Calculated properties

rev-vdW-DF2 gives an ordered monolayer of C6H6O (R-OH → RO* + ½ H2, R = phenyl) on bare Cu(111) (5.21 molecules per nm², 2 per cell) (remark: this kind of calculation missed its lab check; such changes were mostly too negative) a change in work function on coating of -1.02 eV.

r2SCAN+rVV10 on rev-vdW-DF2 geometries gives an ordered monolayer of the thiol C8H18S (R-SH → RS* + H*, R = octyl, H* on a surface anion) on bare α-Al2O3(0001) (2.56 molecules per nm², 1 per cell) (remark: this kind of calculation missed its lab check; such changes were mostly too negative) a change in work function on coating (the step in the vacuum level, with no band bending) of 1.20 eV.